Simulation summary

Q: What does PBEsol give for the (100) surface of W2MoSi6 in C2/m (15.6 Å film)?
A: The surface energy is 2.77 J/m².